First-principles data

Formula	Case	Method	Pull-back force on OSiF₂(OH) at 152.47 fs [eV/Å]	Pull-back force on OSiF₂(OH) at 195.97 fs [eV/Å]	Pull-back force on OSiF₂(OH) at 248.18 fs [eV/Å]
α-cristobalite SiO₂(101) bearing 4.9 F per nm², subsequently dosed with 3.7 HF per nm²	recoil ejection of OSiF2(OH) from the surface, recoil: 12.48 eV to whole OSiF₂(OH), direction: outward normal, surface attachment: 1 O-Si bond, depth of group's O below highest atom: 2.60 Å, cell: 1.63 nm², temperature: 0 K, one trajectory	r²SCAN molecular dynamics	0.55	0.67	0.31